When the reaction BH3(g) → BH2* + H* (dissociative adsorption) at the two atoms of one dimer (bare Ge and bare Ge) on clean Si(001)-2x1 surface whose first and second atomic layers are Ge (2.36 nm² surface cell) is calculated with r²SCAN+rVV10, the R(B-Ge) in the transition-state geometry, new bond is 2.02 angstrom, the R(H-Ge) in the transition-state geometry, new bond is 1.58 angstrom, the TS bond length of the B–H bond that is cleaved is 1.87 angstrom and the lower bound on the imaginary mode frequency at the first-order saddle point is 405 cm-1.